DFT results

## orthorhombic Cd₂Sr [Imma], r2SCAN-optimized geometry with lattice parameters a < b < c
r²SCAN results
areal ballistic conductance for transport normal to the (001) plane: 0.364 ×10¹⁵ S/m²
areal ballistic conductance for transport normal to the (100) plane: 0.377 ×10¹⁵ S/m²
areal ballistic conductance for transport normal to the (010) plane: 0.357 ×10¹⁵ S/m²
areal ballistic conductance for transport normal to the (110) plane: 0.372 ×10¹⁵ S/m²
areal ballistic conductance for transport normal to the (101) plane: 0.381 ×10¹⁵ S/m²
areal ballistic conductance for transport normal to the (011) plane: 0.364 ×10¹⁵ S/m²

## ScRuSi [Pnma]
r2SCAN + SOC results
remark: not checked against measurements
areal ballistic conductance for transport normal to the (111) plane: 0.592 ×10¹⁵ S/m²
direction-averaged specific Sharvin conductance: 0.535 ×10¹⁵ S/m²

## orthorhombic Os₅Sc₂B₄ [Pbam], r2SCAN-optimized geometry with lattice parameters c < a < b
r²SCAN results
areal ballistic conductance for transport normal to the (111) plane: 0.139 ×10¹⁵ S/m²

## CsK2 [P63/mmc], r2SCAN structure
LAK results
areal ballistic conductance for transport normal to the (0001) plane: 0.199 ×10¹⁵ S/m²
areal ballistic conductance for transport normal to the (101̄0) plane: 0.191 ×10¹⁵ S/m²
areal ballistic conductance for transport normal to the (112̄0) plane: 0.190 ×10¹⁵ S/m²
areal ballistic conductance for transport normal to the (101̄1) plane: 0.202 ×10¹⁵ S/m²

## cubic Pt₇Li [Fm3̄m], at the r2SCAN equilibrium geometry
LAK results
areal ballistic conductance for transport normal to the (001) plane: 1.37 ×10¹⁵ S/m²
areal ballistic conductance for transport normal to the (110) plane: 1.37 ×10¹⁵ S/m²
areal ballistic conductance for transport normal to the (111) plane: 1.29 ×10¹⁵ S/m²

## orthorhombic InNa₂ [C222₁], r2SCAN-relaxed structure, a < c < b
r²SCAN results
remark: its Fermi surface is small, so slight doping could change this greatly
areal ballistic conductance for transport normal to the (111) plane: 0.0249 ×10¹⁵ S/m²

## tetragonal ZnIr₂B₂ [I4/mmm], at the r2SCAN equilibrium geometry
LAK results
areal ballistic conductance for transport normal to the (001) plane: 0.0847 ×10¹⁵ S/m²
areal ballistic conductance for transport normal to the (100) plane: 0.227 ×10¹⁵ S/m²
areal ballistic conductance for transport normal to the (110) plane: 0.235 ×10¹⁵ S/m²
areal ballistic conductance for transport normal to the (101) plane: 0.221 ×10¹⁵ S/m²
areal ballistic conductance for transport normal to the (111) plane: 0.232 ×10¹⁵ S/m²

## cubic CdRuLa₄ [F4̄3m], at the r2SCAN equilibrium geometry
LAK results
areal ballistic conductance for transport normal to the (001) plane: 0.201 ×10¹⁵ S/m²
areal ballistic conductance for transport normal to the (110) plane: 0.199 ×10¹⁵ S/m²
areal ballistic conductance for transport normal to the (111) plane: 0.198 ×10¹⁵ S/m²